DFT results

| Crystal | System | Functional | Remark | Vertical 0-to--1 level measured from the valence band maximum of 4H-SiC [eV] | Reorganization energy in the final charge state, q = 0 → -1 [eV] | Vertical -1-to-0 level measured from the valence band maximum of 4H-SiC [eV] | Reorganization energy in the final charge state, q = -1 → 0 [eV] | ΔQ = (Σ m_i ΔR_i²)^½ between charge states 0 and -1 [amu^½ Å] |
|---|---|---|---|---|---|---|---|---|
| a Si vacancy near the interface of SiO2 on 4H-SiC(11-20) | 5.3 Å into the 4H-SiC from interface 2, at a site bonded to 4 C | HSE06 | one site in one model; the defect moves or rebonds away from this site; this method missed its lab check; includes rebonding | 2.88 | 0.84 | 1.09 | 0.96 | 9.6 |